First-principles data

Task: estimate the DFT-PBEsol result for BaFePtO6 in P-31c, trigonal.
Answer: volume 14 Å³ per atom